Calculated properties

RuCo₂Ni₃Al₆ in Pmm2, point defect Cu_Ni (next to 8 Al, 5 Ni and 1 Ru), 1/6 substitution
functional: DFT-PBEsol
density of states within about 0.4 eV of the Fermi level: 0.450 states/eV per atom
spin polarisation near the Fermi level: 1.52 %
net spin moment of the cell: 1.316 μB
largest spin moment on one atom: 0.397 μB

Li2Ga22Ge3 in P1, far pair
functional: BEEF-vdW
density of states within about 0.4 eV of the Fermi level: 0.370 states/eV per atom

Sc4ZrTaCo6 in I4/mmm
functional: DFT-HSE06
density of states within about 0.4 eV of the Fermi level: 0.339 states/eV per atom
spin polarisation near the Fermi level: 32.51 %
largest spin moment on one atom: 1.609 μB
energy of mixing from Sc2ZrCo3 and Sc2TaCo3 in the P4/mmm structure: 3.682 meV/atom

Sc6Te2Se in C2/m, neutral Se interstitial, 27-atom cell
functional: r2SCAN-L
density of states within about 0.4 eV of the Fermi level: 0.789 states/eV per atom